compound  system  theory  remark  result
nitrogen substituting for oxygen in amorphous InGaZnO₄  O site with Zn–O = 1.91 Å and In–O = 2.16, 2.16, 2.29 Å before defect formation  r2SCAN  a learned potential made the glass; not checked against measurements, and a related check on crystals missed; the RPA puts such levels lower in energy; one site in one model  (+/-) level's depth below the conduction band minimum 0.99 eV
N on O's site in amorphous In-Zn oxide (In:Zn = 1:1)  at an O site originally bonded to Zn at 1.96 Å, In at 2.09 Å, In at 2.14 Å, Zn at 2.22 Å  DD-PBE0  a learned potential made the glass; not checked against measurements, and a related check on crystals missed; one site in one model; includes a lasting rearrangement of the glass  (+/-) level's depth below the conduction band minimum 0.52 eV; (+/-) level relative to the valence band maximum 2.22 eV
one H atom captured in an O vacancy in a-InGaZnO_x (In:Ga:Zn = 3:2:1)  averaged over sites  HSE06 (relaxed in HSE06)  a learned potential made the glass; not checked against measurements; the RPA puts such levels lower in energy; leaves out sites that trap nothing, so probably too deep for the whole film; some of its traps are shallow in r2SCAN, and may ionise in a larger cell  (+/-) level's depth below the conduction band minimum -0.71 eV; (+1/-1) charge transition level below the conduction band minimum, after any downhill hop in each charge state -0.78 eV
substitutional N on the O site in amorphous In-Zn-O (In:Zn = 1:3)  on a fourfold-coordinated O site with Zn (1.95, 2.00, 2.03 Å) and In (2.05 Å) neighbors in the pristine host  HISS  a learned potential made the glass; not checked against measurements, and a related check on crystals missed; a single hole may be bound too weakly; one site in one model  (+/0) level's depth below the conduction band minimum 0.89 eV; (0/-) level's depth below the conduction band minimum 1.47 eV; (+/0) level relative to the valence band maximum 1.97 eV; (0/-) level relative to the valence band maximum 1.39 eV
H interstitial in an amorphous In-Ga mixed oxide (In:Ga = 1:1 by moles of metal)  averaged over sites  DD-PBE0  a learned potential made the glass; not checked against measurements  energy below the CB edge at which the +1 and -1 charge states have equal formation energies (only the hydride counted for -1) -0.56 eV
substitutional N on the O site in amorphous In-Ga-O (In:Ga = 1:2)  nearest neighbors of the original O atom: Ga (1.85 Å), In (2.12 Å), In (2.19 Å), Ga (2.21 Å)  r2SCAN  a learned potential made the glass; not checked against measurements, and a related check on crystals missed; a single hole may be bound too weakly; one site in one model; a lower form of another sort isn't counted; the holes would rather be in the valence band  (0/-) level's depth below the conduction band minimum 2.43 eV; (0/-) level relative to the valence band maximum -0.60 eV
V_O defect in amorphous In-Ga-Zn oxide, In/Ga/Zn = 4/2/3  averaged over sites  r2SCAN  a learned potential made the glass; not checked against measurements; the RPA puts such levels lower in energy; leaves out sites that trap nothing, so probably too deep for the whole film; some of its traps are shallow in r2SCAN, and may ionise in a larger cell  (2+/0) level's depth below the conduction band minimum -0.40 eV; (+2/0) charge transition level below the conduction band minimum, after any downhill hop in each charge state -0.58 eV; thermodynamic +2/0 transition level measured down from the CBM, both charges on a single site -0.18 eV
one H atom captured in an O vacancy in a-InGaZnO_x (In:Ga:Zn = 1:1:4)  averaged over sites  DD-PBE0  a learned potential made the glass; not checked against measurements; some of its traps are shallow in r2SCAN, and may ionise in a larger cell  (+/-) level's depth below the conduction band minimum -0.32 eV; (+1/-1) charge transition level below the conduction band minimum, after any downhill hop in each charge state -0.38 eV